Simulation summary

RbSnS2F (P21/m, no. 11) by PBEsol (remark: without LO-TO splitting) -> maximum zone-center phonon frequency (no LO-TO splitting) 415 cm^-1
Sc4La3BiO12 (P1, no. 1) by PBEsol (remark: without LO-TO splitting) -> maximum zone-center phonon frequency (no LO-TO splitting) 683 cm^-1